{"formula": "amorphous phase of GeSe", "case": "one N2 molecule, at one cell's bottleneck, in a ring of 10 Ge and 6 Se atoms, centred 2.32 Å from the nearest atom of the undisturbed glass, closest contact N to Se 2.79 Å, at the transition state", "xc": "r2SCAN+rVV10", "remark": "a learned potential made the glass", "net AIM charge on the molecule [e]": -0.17, "intramolecular bond distance [Å]": 1.121, "maximum displacement magnitude among the glass matrix atoms [Å]": 0.64, "strain energy stored in the glass [eV]": 0.41}
{"formula": "amorphous InGaZnO4", "case": "one N2 molecule, at one cell's lowest site, centred 2.06 Å from the nearest atom of the undisturbed glass, closest contact N to Zn 2.29 Å, at rest", "xc": "r2SCAN+rVV10", "remark": "a learned potential made the glass; bonds of the glass change", "net AIM charge on the molecule [e]": -0.15, "intramolecular bond distance [Å]": 1.119, "maximum displacement magnitude among the glass matrix atoms [Å]": 0.91, "strain energy stored in the glass [eV]": 0.79, "strain energy not recovered on removing the gas [eV]": 0.07}